[HSE06] O vacancy with 2 added H atoms near the amorphous HfO₂/amorphous InGaZnO₄ interface, in the amorphous InGaZnO₄, 6.3 Å away from interface 1 (remark: one site in one model; a nearby site is lower; a lower state of another sort isn't counted; a lower structure may be missing; the passivant doesn't stay bonded at the defect; includes a wider rearrangement of the stack; not checked against measurements): binding energy (positive if bound) relative to 2 separate atoms of interstitial H 5.8 Å into the amorphous InGaZnO4 (Fermi level at the VBM of amorphous InGaZnO4) = -0.75 eV, binding energy (positive if bound) relative to 2 separate atoms of interstitial H 5.8 Å into the amorphous InGaZnO4 (Fermi level at mid-gap of amorphous InGaZnO4) = -0.75 eV